Simulation summary

[HISS] O vacancy with added F near the interface of SiO2 on Si0.75Ge0.25(001) strained to Si, 1.8 Å into the a-SiO2 from interface 1 (remark: one site in one model; its depth differs with its charge; not checked against measurements): ΔE_rxn for passivation at EF = (EC + EV)/2 of Si0.75Ge0.25 (molecular F2 reservoir, negative = exothermic) = -4.04 eV, passivation reaction energy (negative if exothermic) from HF, releasing 1/2 H2 (Fermi level at mid-gap of Si0.75Ge0.25) = -1.00 eV
[HISS] missing O atom with 2 F atoms added, near the boundary of amorphous SiO2 on amorphous InGaZnO4, 1.2 Å into the a-InGaZnO4 from interface 2 (remark: one site in one model; includes a wider rearrangement of the stack; a lower structure may be missing; not checked against measurements): energy change on passivation, atoms exchanged with F2 molecules, Fermi level at midgap of amorphous InGaZnO4 (negative if exothermic) = -5.95 eV, energy change on passivating with 2 HF and liberating H2 (negative if exothermic), EF at mid-gap of amorphous InGaZnO4 = 0.13 eV
[HISS] an O vacancy with added 2 F near the interface of amorphous HfO2 on amorphous InGa3Zn2O8, 0.1 Å into the amorphous HfO2 from interface 2 (remark: one site in one model; the defect moves or rebonds away from this site; a lower structure may be missing; not checked against measurements): energy change on passivation, atoms exchanged with F2 molecules, Fermi level at midgap of amorphous InGa3Zn2O8 (negative if exothermic) = -4.43 eV, energy change on passivating with 2 HF and liberating H2 (negative if exothermic), EF at mid-gap of amorphous InGa3Zn2O8 = 1.65 eV
[hybrid DFT (HSE06)] V_O–2F complex near the a-Al2O3/bixbyite In2O3(001) interface, 1.2 Å into the a-Al2O3 from interface 1 (remark: one site in one model; a lower structure may be missing; not checked against measurements): passivation energy E_pass relative to F2 molecules at EF = E_VBM + Eg/2 of bixbyite In2O3 (< 0 if exothermic) = -4.62 eV, passivation reaction energy (negative if exothermic) from 2 HF, releasing H2 (Fermi level at mid-gap of bixbyite In2O3) = 1.19 eV
[hybrid DFT (HSE06)] a Si dangling bond (backed by three C) with added F near the interface of SiO2 on 4H-SiC(11-20), 0.8 Å into the 4H-SiC from interface 1 (remark: one site in one model; the site was built around H, so may be tight; a lower structure may be missing; not checked against measurements): ΔE_pass (molecular F2 reference, EF at 4H-SiC midgap, negative if exothermic) = -5.49 eV, passivation reaction energy (negative if exothermic) from HF, releasing 1/2 H2 (Fermi level at mid-gap of 4H-SiC) = -2.59 eV
[hybrid DFT (HSE06)] Si dangling bond (backed by two Si and one O) with added F near the interface of HfO2/SiO2 on Si(001) (model 2), interface 4 (lower Si(001) face in contact with SiO2), 0.6 Å into the Si (remark: one site in one model; the site was built around H, so may be tight; a lower structure may be missing; not checked against measurements): reaction energy ΔE for passivation with a reservoir of F2 molecules (Fermi level in the middle of the silicon band gap, negative when exothermic) = -5.41 eV, ΔE_pass (from HF, 1/2 H2 released, EF at Si midgap, negative if exothermic) = -2.50 eV